Computed values

## CdHgSeTe (space group P2, #3), Al<sub>Hg</sub> defect (next to 2 Se and 2 Te), 1 of 6 replaced
DFT-LDA results
calculated energy gap between occupied and unoccupied states: 0.000 eV

## ZrTeSe<sub>4</sub> (space group P2/m, #10)
r2SCAN+D3(BJ) results
onset of the high-absorption region (α ≥ 10/μm): 1.385 eV
power reflection coefficient at 589 nm: 44.80 %
optical constant n at 589 nm: 3.474
Im(ñ) at 193 nm: 1.626

## Ir5InGa4 (space group P4/mmm), (110) surface, 6.3 Å film
DFT (PBEsol) results
γ<sub>surf</sub>: 1.68 J/m^2

## Ti<sub>3</sub>Nb<sub>2</sub>C<sub>2</sub>N<sub>3</sub> (space group I4/mmm, #139)
PET-OMAD-S (machine-learned potential) results
modulus of rigidity (Hill average): 150.1 GPa
Hill Young's modulus E<sub>H</sub>: 379.6 GPa
elastic stiffness coefficient c<sub>11</sub>: 463.8 GPa
elastic stiffness coefficient c<sub>12</sub>: 230.9 GPa
elastic stiffness coefficient c<sub>13</sub>: 115.8 GPa
elastic stiffness coefficient c<sub>33</sub>: 564.5 GPa

## NaGaTe₂ (space group I4̄2d)
r2SCAN meta-GGA results
bulk elastic modulus: 24 GPa

## Au<sub>6</sub>Ag<sub>5</sub>Ge (space group Immm, #71), neutral v<sub>Ag</sub> defect (site 2 of 3), calculated in a cell of 36 atoms
r2SCAN meta-GGA results
mean density of states in a window of roughly ±0.4 eV centred on E<sub>F</sub>: 0.296 states/eV per atom

## Ga3Al5As8 (space group Pmm2), Ge substituting for Ga (site 2 of 2), 1 in 6
rVV10 results
calculated widest band gap in the vicinity of the Fermi level: 0.691 eV
calculated energy gap between occupied and unoccupied states: 0.000 eV

## Mo<sub>4</sub>S<sub>2</sub>SeTe<sub>5</sub> (space group P3m1, #156), neutral v<sub>Mo</sub> defect (site 1 of 4), 36-atom simulation cell, with respect to the elemental phases
rev-vdW-DF2 results
E<sub>f</sub>: 3.45 eV

## Mg<sub>2</sub>CdZn<sub>2</sub>Te<sub>5</sub> (space group I-4m2, #119)
HSE06 hybrid DFT results
calculated widest band gap in the vicinity of the Fermi level: 2.246 eV
calculated energy gap between occupied and unoccupied states: 2.246 eV

## (10-10)-oriented NbNi<sub>2</sub>Al surface (space group P6<sub>3</sub>/mmc, #194), 10.4 Å thick film
v2-sregTM results
mean density of states in a window of roughly ±0.2 eV centred on E<sub>F</sub>: 0.903 states/eV per atom

## InAlAs2 (space group P3m1)
rMS-RPBEl results
calculated widest band gap in the vicinity of the Fermi level: 0.755 eV
calculated energy gap between occupied and unoccupied states: 0.755 eV

## (101)-oriented FeRh<sub>5</sub>Pt<sub>4</sub> surface (space group P4/mmm, #123), 10.7 Å thick film
r2SCAN meta-GGA results
remark: not the ground state; doubtful
total magnetic moment per atom: 0.59 Bohr magnetons per atom